Simulation summary

orthorhombic TiNaCsO₃ (Cmcm) was studied in r2SCAN+rVV10, where its mass per unit volume equals 4.50 g/cm3, its E_hull (compound itself excluded from the hull) equals -11 meV atom⁻¹ and its atomisation energy per atom equals 5.26 eV per atom. orthorhombic MoKO₂N (Pbcm) was studied in r2SCAN+rVV10, where its mass per unit volume equals 3.61 g/cm3, its E_hull (compound itself excluded from the hull) equals 98 meV atom⁻¹ and its atomisation energy per atom equals 5.15 eV per atom.